Computed values

| Crystal | Symmetry | Functional | Remark | Excess enthalpy over a mechanical mixture of R-3c WO3 and R-3c SeO3 [meV atom⁻¹] |
|---|---|---|---|---|
| WSeO6 | R-3 | LDA | doubtful: it includes the strain energy of another functional's geometry | -9.525 |